Computed values

Calculations on Au8 Br8 Cs8 I15 Ni1 (P1) with r²SCAN+rVV10 (remark: the magnetic order is undecided) yield a largest atomic moment of 1.35 μB, a magnetisation of 0.01 T, a size of the spin polarisation at Fermi level of 53 % and a lead of parallel spins over the best other order of -4 meV per magnetic atom.